Calculated properties

When the Σ19 (331)[1-10] symmetric tilt grain boundary in fcc Al is calculated with r2SCAN (remark: this method missed its lab check), the GBE is 0.6 J/m^2 and the interfacial excess volume per unit area is 0.47 Å.

We ran PBEsol on the Σ79 (11 1 6)[11-2] symmetric tilt grain boundary in bcc Mo (remark: the same calculation in r2SCAN missed its lab check) and found that its grain boundary formation energy is 2.259 J/m^2.

We ran r2SCAN on the FCC Ag symmetric tilt grain boundary (Σ33, rotation axis [11̄0], GB plane (441)) (remark: this method missed its lab check; a lower structure may exist; may depend on the cell's size) and found that its grain boundary formation energy is 0.476 J/m^2 and its grain boundary excess volume per unit area is 0.24 Å.

We ran RPBE on Sigma-3 (112)[11̄0] symmetric tilt grain boundary in face-centred cubic Ir (remark: the same calculation in r2SCAN missed its lab check) and found that its grain boundary formation energy is 0.906 J/m^2.